Calculated properties

Within r2SCAN+rVV10, Sm(HSeO3)(SeO3)·2H2O in P2_12_12_1 is found to have a formation energy of -1.48 eV per atom.
Within LDA, MgZrCu4 in F-43m is found to have a formation energy of -0.17 eV per atom.
Mg26Ti6O31 in Pm-3m (without spin polarization) was studied in r2SCAN, where its formation energy equals -2.86 eV per atom.
CuMo2O6 in P-1 was studied in r2SCAN+U, where its formation energy equals -1.64 eV per atom.